| Formula | Space group | Case | Method | Remark | Result |
|---|---|---|---|---|---|
| HfO6Sn2Ti | R3m | - | DFT-r2SCAN | - | heat of formation -2.56 eV/atom |
| NbRe5Te8 | P1 | - | DFT-HSE06 | - | calculated min. direct gap 1.26 eV |
| Cu3O2Tl | I4/mmm | - | r2SCAN+U | - | crystal density 7.29 g/cm³; energy relative to competing phases 24 meV/atom |
| B4MgNb | P6/mmm | - | DFT-PBEsol | - | V/N 9.3 Å^3/atom |
| GaHf3N2 | P63/mmc | - | r2SCAN+rVV10 | - | crystal density 12.54 g/cm³; energy relative to competing phases 54 meV/atom; E_coh 6.94 eV/atom; N(EF) 0.36 per eV per atom |
| Ge2HgO5 | Pbam | wavelength: 355, thickness: 2000, diameter: 80, bias: 5, gap: HSE06, bands: semilocal | HSE06, with r2SCAN's spin-orbit correction | - | calculated band gap energy Eg of the photodiode material 2.29 eV |
| As4CdGe2Zn(110) | I-4 | - | r2SCAN+rVV10 | - | specific surface energy 0.76 J/m² |
| NaSbSe2(210) | Fd-3m | - | DFT-r2SCAN | - | specific surface energy 0.21 J/m² |
| GaInTe2 | Pm | - | HSE06+D3 | - | calculated min. direct gap 0.88 eV; crystal density 5.86 g/cm³; energy relative to competing phases 14 meV/atom |
| AgGe2O12Sc2Sr2V | I41/acd | - | DFT-r2SCAN | - | heat of formation -2.72 eV/atom |
| AlAs2GaGeSi | P3m1 | - | DFT-r2SCAN | - | calculated Eg 1.29 eV |
| Li2MoO4 | R-3 | temperature: 300, mass of: Li, mass: 63.5 | Boltzmann equation in PET-MAD, on a structure that the potential relaxed and DFT didn't, with Li's mass set to 63.5 | - | relative coherence contribution to the lattice thermal conductivity at 300 K (BTE, machine-learned potential, mass of one element modified) 18.00 %; relative contribution of four-phonon processes to the scattering of heat-carrying modes at 300 K, from the Boltzmann transport equation with a machine-learned potential and one element's atomic mass modified 16.0 %; mean free path above which phonons carry half of the heat at 300 K (Boltzmann transport equation, machine-learned potential, altered mass for one element) 26.2 nm; phonon BTE thermal conductivity in the a direction at 300 K from an ML potential with a modified mass for one atomic species 1.95 W/(m·K); κL along b at 300 K (BTE, MLIP, one element's mass modified) 1.95 W/(m·K); MLIP-based κph parallel to c at 300 K from the Peierls–Boltzmann equation, with one element assigned a different atomic mass 2.91 W/(m·K) |
| GaNbSi(100) | Fdd2 | - | DFT-r2SCAN | - | specific surface energy 1.97 J/m² |
| Co3CrO6 | R3 | - | DFT-r2SCAN | the magnetic order is undecided | largest local moment 2.30 μB; magnetisation μ0M 0.40 T; min(E_non-FM) − EFM 2 meV per magnetic atom |
| As4S5 | P21/m | (011) surface | r2SCAN+rVV10 | - | specific surface energy 0.17 J/m² |
| PPtW | Pnma | - | DFT-PBEsol | - | bulk modulus B0 218 GPa |
| BO6SbTe | P21 | - | DD-RSH-CAM with spin-orbit coupling | - | calculated Eg 5.81 eV |
| CsZn2AlTe4 | P2/c | - | DFT-r2SCAN | - | r2SCAN-calculated ε_inf 4.86 |
| In8Si2SnTe19Tl4 | C2 | temperature: 300 | Boltzmann equation in r2SCAN+rVV10 | - | κl,avg (300 K, phonon BTE, r2SCAN) 0.26 W/(m·K); 300 K lattice thermal conductivity (LTC) in the lowest-κ direction from r2SCAN Boltzmann transport calculations 0.22 W/(m·K); lattice thermal conductivity anisotropy ratio κ_max/κ_min at 300 K (BTE, r2SCAN) 1.47; mode-averaged phonon linewidth normalized by frequency at 300 K in r2SCAN with van der Waals corrections 4.1 %; wave-like tunneling fraction of the lattice thermal conductivity at 300 K from r2SCAN with van der Waals corrections 43 % |
| Br6H8HfN2 | Fm-3m | - | rev-vdW-DF2 | - | heat of formation -0.80 eV/atom |
| Cs2NaP3O6S3 | P213 | - | DFT-r2SCAN | - | bulk modulus B0 17 GPa |
| Mo3O12Rb2Te | R3 | - | DFT-r2SCAN | - | modulus of rigidity (G) 14 GPa; modulus of elasticity 36 GPa |
| GaNi2Sc7 | P42/nmc | - | DFT-r2SCAN | - | spin polarization of the current (negative for minority spin) 0.00 % |
| As3GaSiZn | Cm | - | DFT-r2SCAN | - | heat of formation -0.32 eV/atom |